Computed values

ωB97X-D3(BJ) gives gaseous Co(tBu-dad)2 (name: bis(1,4-di-tert-butyl-1,4-diazabutadiene)cobalt) a center-to-ligand Co-N separation of 1.986 angstrom, a smallest angle between two Co–N bonds at the same Co atom of 84 degrees and a largest N–Co–N bond angle of 124 degrees.